First-principles data

1. regular As-As bond with added H and OH near the interface of Al2O3 on As-terminated In0.5Ga0.5As(001), in the In₀.₅Ga₀.₅As, 1.2 Å away from interface 1 with Al₂O₃, top (001) face, arsenic termination: TASK (remark: one site in one model; one charge is only metastable; a lower structure may be missing; includes a wider rearrangement of the stack; the same calculation in HSE06 missed its lab check) (0/-1) charge transition level above the VBM of In₀.₅Ga₀.₅As 2.15 eV, (0/-2) charge transition level above the VBM of In₀.₅Ga₀.₅As 1.15 eV